Computed values

| Formula | Case | Method | Remark | Average interatomic distance in the bonds that stretch [angstrom] |
|---|---|---|---|---|
| alpha-cristobalite SiO2 (101) surface carrying 4.9 × 10¹⁴ single silanols/cm² | band of the antisymmetric Mo-Cl stretch of Cl bonded to Mo (the lower in wavenumber of 2 such; one mode per cell) at the reacting site after the step O-MoCl4* + SiH4 → O-MoHCl3* + SiH3Cl (earlier: MoCl5 binds at O-H and loses Cl as HCl), 1.6 nm² cell | rev-vdW-DF2 | the product may have lower forms | 2.318 |